crystal & theory & result \\
\hline
Σ17(410) grain boundary in Ir, second form, with S in hole 1 and N for its roomy atom, in a 2-fold cell & r2SCAN (VASP, on a learned potential's structure, cutoff ev: 450, mesh ang: 24) & grain boundary segregation energy per defect -1.30 eV \\
B for Si in plane 3 (site 1, with 4 Si as neighbours) at a contact of amorphous Ti0.50Si0.50 on Si, wide sample 1 & HSE06 + SOC & dopant segregation energy referenced to the bulk -1.14 eV; change in electron barrier height (ΔΦ$_B$,n) 0.194 eV \\